Computed values

DFT (PBEsol) predicts that wurtzite Al0.75Sc0.25N with 8.33% Mg and 8.33% Si on the cation sublattice (stress-free, one quasi-random Al28Sc12Si4Mg4N48 cell) (remark: the same calculation in r2SCAN+rVV10 missed its lab check) has an ε_∞,⊥ of 5.24 and an optical dielectric constant along the c-axis of 5.53.
HISS predicts that a Si dangling bond (backed by three Si) near the interface of SiO2 on Si(001) (model 3) (0.8 Å into the Si from interface 2, total charge 0, reaction: Si• + H2 → Si-H + H) (remark: one path at one site in one model; the same calculation in HSE06 missed its lab check) has a barrier for the forward reaction of 1.05 eV.
r2SCAN meta-GGA predicts that F-43m SiGe containing 8.7×10²⁰ cm⁻³ of Ga_Si defects (3.7% of Si sites) (ordered alloy, periodic array of neutral dopants, at the undoped r2SCAN lattice, no spin-orbit coupling) (remark: the same calculation in HSE06 missed its lab check) has a hole optical mass from rigid-band filling of the pure host to the same carrier concentration of 0.325 m0 and an unscreened intraband plasma energy ħω_p of the dopant-free host with the Fermi level rigidly shifted to the same hole density of 1.92 eV.
HSE06 hybrid DFT predicts that the point defect Nb_{i} in diamond cubic Si in Fd-3m, cubic (charge +2, spin 3/2, about Td symmetry, nucleus: Si with 4 Si at 2.36 Å, 9.73 Å from the atom with the most spin, mean of 12 alike) (remark: sensitive to the k-mesh; the isotropic part lacks core polarization) has a Si-29 contact hyperfine constant of -0.70 MHz and an anisotropic HF interaction constant b for ²⁹Si (defined by A∥ = a + 2b) of -0.11 MHz.
r²SCAN+rVV10//rev-vdW-DF2 gives the reaction SiClI3* → SiClI2* + I* on Si-terminated NiSi2(111) (remark: not checked against measurements) a surface reaction energy ΔE, each adsorbate in its own cell of -1.40 eV.
rev-vdW-DF2 gives Ta(CH2)(CH3)2Cl2_ad on N-term. ε-TaN(10-11) (remark: this method missed its lab check) a formation energy relative to Ta(s), CH4(g), HCl(g) and H2(g) of -2.82 eV.
r²SCAN+rVV10 predicts that m-phase HfO2 (P21/c) containing yttrium at 6.25% and tantalum at 6.25% of all cations (clamped to the polar phase's (001) plane at +2% biaxial strain, in its own lowest orientation, one quasi-random Hf28Y2Ta2O64 cell) has a Q_Bader(Y), mean of 2.24 e, a Q_Bader(Hf), mean of 2.72 e, a Q_Bader(Ta), mean of 3.04 e and a Q_Bader(O), mean of -1.36 e.
r²SCAN-D4//ωB97X-D3(BJ) predicts that dissociative ionization of gaseous CHBrI2 into CHI2 + Br⁺ + 2 e⁻ by electron impact has a thermochemical threshold E_th(0 K) of 14.15 eV.
r²SCAN+rVV10 gives platinum cluster (n = 2) on a bare GaN(10-10) substrate (lowest flat-lying form) a r_min(Pt-Pt) within the cluster of 2.51 angstrom, a min. distance to a surface nitrogen atom of 2.08 angstrom, a total Bader charge of the cluster of -0.21 e, a m_s of the cluster (Hirshfeld, net) of 1.6 μ_B and a cluster–substrate binding energy excluding the relaxation of the detached cluster (positive = bound) of 5.50 eV.
RPBE predicts that Ti diffusion along the Σ5 (310)[001] symmetric tilt grain boundary in bcc Mo (remark: the same calculation in r2SCAN missed its lab check) has an energy of substitutional Ti relative to the lowest-energy Ti configuration there of 0.00 eV, a substitutional titanium–molybdenum vacancy pair energy relative to the most stable titanium state there of 1.64 eV and an energy difference between the Ti interstitial or interstitialcy and the most stable state of Ti there of 2.00 eV.
r2SCAN meta-GGA predicts that polar orthorhombic HfO2 (space group 29) with a cation-site Ce fraction of 6.25% ((001) film at 0% biaxial strain, one quasi-random Hf30Ce2O64 cell, uniform polarization reversal with the polar and spacer layers swapping roles) (remark: not checked against measurements) has a polarisation switching barrier of 74.4 meV per formula unit, an energy offset of the reversed-polarization state from the starting state, without dopant migration of 0.0 meV per formula unit and a spontaneous polarisation along c, taken as half the switched charge of 49.4 μC/cm².
LAK on r²SCAN geometries gives an O atom (bonded to 3 In at 2.02 to 2.11 Å) in a-In–Ga–Zn–O with cation ratio In:Ga:Zn = 5:1:3 (defect-free, quenched sample 2) (remark: such values missed their lab check; a learned potential made the glass) a ¹⁷O NMR quadrupolar coupling parameter C_Q of 3.92 MHz.
ωB97X-D3(BJ) predicts that gaseous NbF5(OH2)⁻ (doublet, anion of: aquapentafluoroniobium) has a q_Hirshfeld(Nb) of 0.73 e, a lowest Hirshfeld partial charge on any F atom of -0.40 e, a highest Hirshfeld charge on any F atom of -0.32 e, a Hirshfeld charge on the aqua ligand of 0.07 e, a net Hirshfeld spin population at the Nb site of 0.82 and a lowest Hirshfeld spin population (N_α − N_β) on one F atom of 0.00.
harmonic transition-state theory on RPBE//rev-vdW-DF2 predicts that the reaction SiI4* → SiI3* + I* on Si-terminated C54-TiSi2(111) (remark: the saddle is mainly another motion than the bond's breaking; the reactant is unbound in this method, so this means little) has a log10(k_f/s⁻¹) at 200 °C of 10.5, a log10(k_f/s⁻¹) at 300 °C of 10.9 and a log10(k_f/s⁻¹) at 400 °C of 11.1.
LC-ωPBE-D3(BJ)/SMD//B3LYP-D4 gives the aqueous reaction H3PO4 + Si(OH)2(OSiH3)2 → Si(OH)2(OSiH3)(OP(O)(OH)2) + SiH3(OH) (undissociated molecules at 1 mol/L in pure water, no explicit solvent) (remark: checked against only a few measurements) a change in Gibbs energy on reaction at 25 °C of 12.8 kJ/mol.
B2GP-PLYP-D3(BJ)//ωB97X-D3(BJ) predicts that the electron-capture-induced dissociation of vapor-phase Se(OH) into OH and Se⁻ (remark: not checked against measurements) has a thermochemical threshold E_th(0 K) of 0.83 eV.